crystal & symmetry & case & method & remark & total spin population on the Hf atoms [electrons] & total spin population on the O atoms [electrons] & total spin population on the Si atoms [electrons] \\
\hline
HfO2 & Pca21 & Si on Hf's site next to interstitial O, charge +1, spin 1/2, about C1 symmetry & PBEsol on HSE06 geometries & the electron may be partly the host's own & 0.01 & 0.99 & 0.00 \\